Computed values

Compound, Space group, Theory, Voigt–Reuss–Hill shear modulus [GPa], Young's modulus (Voigt–Reuss–Hill average) [GPa], C11 [GPa], C12 [GPa], C13 [GPa], C33 [GPa]
tetragonal In₃PAs₂, I4̄m2, GFN1-xTB (tight binding), 16.87, 46.10, 84.11, 37.84, 49.67, 73.02